According to r²SCAN, a fluorine interstitial neighboring a beryllium-on-gallium substitution in hexagonal GaN (charge 0, C1 symmetry) has a bond length r(F–N) in the defect centre of 1.534 Å, a bond length r(Be–F) in the defect centre of 1.622 Å and a total spin magnetic moment of 0 μB.